NiSi (Pnma), V(Ni) migration, host-atom diffusion, axes chosen so that c > a > b
functional: r2SCAN
remark: not checked against measurements; an upper bound; activation energies built on it missed their lab check
migration energy for three-dimensional diffusion: 2.54 eV